[r2SCAN+D4] Cl1 Lu1 O1 (space group R-3m, No. 166): min ω_opt(Γ) = 88 cm-1, highest optical phonon frequency for q → 0 including the nonanalytic term = 567 cm-1, smallest principal static dielectric constant = 4.60
[DFT-r2SCAN] B1 F3 Mg3 O3 (space group P63/m, No. 176): crystal density = 3.02 g cm⁻³, energy relative to the most stable decomposition products = -21 meV/atom, atomisation energy per atom = 5.59 eV/atom; vs measured: density 2.96 g/cm³ (nocerine)
[DFT-r2SCAN] LaBi(BO3)2 (space group P1): average volume per atom = 13.0 Å^3/atom
[r2SCAN+rVV10] Ba2 N3 Nb1 (space group C2/c, No. 15): average volume per atom = 19.9 Å^3/atom
[DFT-r2SCAN] Co1 H5 Rb2 (space group P4/mmm, No. 123): maximum zone-center phonon frequency without the nonanalytic correction = 1772 cm-1, frequency of the most intense IR-active mode = 700 cm-1, strength of the most intense infrared absorption line normalised to the summed strength of all lines = 54 %, integrated intensity of the strongest infrared band = 7033 km/mol per formula unit, ΣI_IR/V (all modes) = 101.30 km/mol per Å³
[DFT-HSE06] SrInGaTe4 (space group I-4): average volume per atom = 35.8 Å^3/atom
[DFT-r2SCAN] B4 Nb1 V1 (space group P6/mmm, No. 191): crystal density = 6.09 g cm⁻³, energy relative to the most stable decomposition products = 12 meV/atom, atomisation energy per atom = 6.73 eV/atom, Fermi-level density of states = 0.37 per eV per atom
[DFT-PBEsol] Te1 Ti3 (space group Pm-3n, No. 223): crystal density = 6.68 g cm⁻³, Fermi-level density of states = 1.48 per eV per atom
[DFT-HSE06] K1 S8 Sb5 (space group Pc, No. 7): calculated E_g = 2.20 eV; vs measured: optical gap 1.82 eV (crystalline)
[r2SCAN+rVV10] ordered Sc0.5Al0.5N (space group R-3m, No. 166): formation enthalpy = -1.80 eV/atom
[r2SCAN, of the electrons alone, at long wavelengths] SbTeI (space group C2/m): birefringence = 1.055, optical refractive index = 3.296
[DFT-r2SCAN] Cd1 Li5 O3 (space group P2/m, No. 10): average electron effective mass = 1.09 mₑ